Computed values

With r²SCAN with spin-orbit coupling, self-consistent, we obtain for Fe$_2$Ir$_2$Al in I4/mmm, no. 139 a K (self-consistent r2SCAN+SOC) of 11.92 MJ/m³ and a self-consistent r2SCAN magnetic anisotropy energy per magnetic atom of 1.229 meV.
With HSEsol, we obtain for CsLuSiS4 in C2/m a calculated E$_g$ of 3.5 eV.
With r2SCAN, we obtain for La$_2$Ni$_6$Cu$_{11}$ in R$\bar{3}$m, no. 166 a volume of 13 Å^3/atom.
Calculations on CuSe$_3$S$_6$ in C2, no. 5 with PBE yield a calculated smallest valence-to-conduction band separation at the same k-point of 1.22 eV.
With r²SCAN+rVV10, we obtain for rhombohedral gallium fluoride a calculated smallest valence-to-conduction band separation at the same k-point of 6.33 eV. Measurements on it find a band gap of 9.8 eV.
With r²SCAN+U, we obtain for NiAlO$_2$ in R$\bar{3}$m, no. 166 (remark: the magnetic order is undecided) a maximum magnetic moment on an individual atom of 1.04 μ_B, a μ_0M_s of 0.30 T, an abs(P(E$_F$)) of 100 % and an E(lowest non-FM order) − E(FM) of -1.1 meV per magnetic atom.
With r²SCAN+U, we obtain for manganese tellurite in Pnma, no. 62 a mass per unit volume of 5.85 g cm⁻³ and an energy above the convex hull of competing phases of 38 meV/atom.
Calculations on AuTaS$_2$ in P6$_3$/mmc, no. 194 with r2SCAN yield a calculated E$_g$ of 0.0 eV.
With HSE06, we obtain for Tl$_3$VSe$_4$ in I$\bar{4}$3m, no. 217 a calculated E$_g$ of 2.4 eV.
With r2SCAN, we obtain for Ca3SiH2 in Cmcm an E$_{form}$ of -0.6 eV atom⁻¹.
With r2SCAN, we obtain for calcium thiosilicate in Fd$\bar{3}$m, no. 227 a volume of 22 Å^3/atom.
With r2SCAN, we obtain for GdMg$_8$Cu in C2/m, no. 12 (remark: the magnetic order is undecided) a maximum magnetic moment on an individual atom of 7.20 μ_B, a μ_0M_s of 0.40 T, an abs(P(E$_F$)) of 7 % and an E(lowest non-FM order) − E(FM) of 1 meV per magnetic atom.